We ran LC-ωPBE-D3(BJ)/SMD//B3LYP-D4 on the aqueous cleavage of the Si-Si bond of SiF3-SiH2OH (a cluster model of silicon) by HF (3 further explicit waters, etchant at 1 mol/L, associative path) (remark: this method missed its lab check; the change with temperature is unreliable) and found that its log10 of the Eyring rate per bond in s⁻¹ (80 °C, 1 mol/L of etchant) is -4.3.
We ran harmonic transition-state theory on RPBE//rev-vdW-DF2 on the reaction Ni(tmeda)Cl2* → NiCl2* + tmeda* on Al/Ni-terminated NiAl(110) precovered with 5.5 C2H5 per nm² (1.64 nm² cell, tmeda: tetramethylethylenediamine) (remark: the layer has a lower arrangement that the search missed; the search may have missed a lower arrangement of the layer; DFT didn't follow the whole path; may be too fast, as any rise to the separated fragments isn't counted; may be bound too weakly, as this method favours another spin; the reactant is unbound in this method, so this means little) and found that its log10 of the forward rate constant in s⁻¹ (200 °C) is 8.1, its log10 of the forward rate constant in s⁻¹ (300 °C) is 9.1 and its log10 of the forward rate constant in s⁻¹ (400 °C) is 9.7.
We ran r2SCAN+rVV10 on the etch step (*Ge)(*GeH)2Ge(NH2) + HCl(g) → (*Ge)(*GeH)GeCl(NH2) + *GeH2 (HCl breaking the Ge-Ge chain bond) on (110)-oriented germanium in which every top surface atom carries one H atom (simulation cell of 1.36 nm²) (remark: not checked against measurements; a proton is already shared or passed in the adsorbed state) and found that its adsorption energy before reaction (negative if bound) is -0.67 eV.
When a Zn atom (bonded to 4 O; 3.85 Å from the defect) at interstitial H (charge -1; as a hydroxyl; nearest metals Zn at 2.5 Å, In at 2.6 Å, In at 2.9 Å, In at 2.9 Å and In at 3.0 Å) in indium zinc oxide (amorphous, 5 In per 1 Zn) is calculated with HSE06 on r2SCAN geometries (remark: such values missed their lab check; a learned potential made the glass; it may ionize in a larger cell; metals trap two of the electrons, and in HSE06 such forms are almost never as stable as charge +1; the sign means little, as η is near 1), the quadrupole coupling C_Q of ⁶⁷Zn is -27.4 MHz.
When a C atom (bonded to 3 H and N; one of 4 alike) of intact adsorbed Zr(NEtMe)4 on bare cubic TaN(100), distorted (coverage 0.65 per nm²) is calculated with r2SCAN ΔSCF on r2SCAN+rVV10 geometries (remark: its lab check passed, but had no case like this; the thin slab distorts; the surface is metastable, as it has a lower form; the slab is probably too thin, so it may be 0.4 eV off; the hole is probably overscreened in this small cell), the core-level C 1s binding energy (from the Fermi level, calibrated to one measured line) is 286.42 eV.
We ran transition-state theory on r2SCAN+rVV10 on the etch step (*N)2(*NH)SiCl + Cl2(g) → (*N)(*NH)SiCl2 + *NCl (Cl2 breaking the Si-N back bond (to *N)) on (0001)-oriented β-Si₃N₄ covered by NH₂ and NH species at respective areal densities of 6.0 and 6.0 per nm² (simulation cell of 1.50 nm²) (remark: this method missed its lab check on barriers; a lower path may exist) and found that its log10 of the rate of crossing the barrier in s⁻¹ (from the gas at 1 Torr, per free site, 250 °C) is -27.7, its log10 of the rate of crossing the barrier in s⁻¹ (from the gas at 1 Torr, per free site, 600 °C) is -15.9, its log10 of the rate constant of crossing the barrier in s⁻¹ (from the adsorbed state, 25 °C) is -51.1, its log10 of the rate constant of crossing the barrier in s⁻¹ (from the adsorbed state, 250 °C) is -24.0 and its log10 of the rate constant of crossing the barrier in s⁻¹ (from the adsorbed state, 600 °C) is -9.6.
When an O atom (neighbours Ga at 2.01 Å (which has 5 O), In at 2.16 Å (5 O), In at 2.24 Å (4 O), In at 2.34 Å (6 O); 2.62 Å from the defect) at an O vacancy (charge +2; the missing O was bonded to 2 In and 1 Ga; nearest metals In at 2.3 Å, In at 2.4 Å, Ga at 3.3 Å, In at 3.4 Å and In at 3.6 Å) in indium gallium oxide (amorphous, 1 In per 1 Ga) is calculated with HSE06 ΔSCF on r2SCAN geometries (remark: not checked against measurements; a learned potential made the glass; without the cell's charged background, about 0.2 eV higher per unit of positive charge), the core-level O 1s binding-energy shift (relative to its element's mean in the defect-free film) is 0.87 eV.
When an ordered monolayer of the alkyne C20H38 (R-C≡CH → RCC* + ½ H2, R = octadecyl) on bare RuAl(110) (5.32 molecules per nm², 2 per cell) is calculated with rev-vdW-DF2 (remark: not checked against measurements; r2SCAN+rVV10's magnetism here may be an artefact), the reaction energy per molecule (from the uncoated surface and the gas, negative if favourable) is -3.53 eV, the reaction energy per area (from the uncoated surface and the gas, negative if favourable) is -18.8 eV/nm² and the work function of the uncoated surface is 4.96 eV.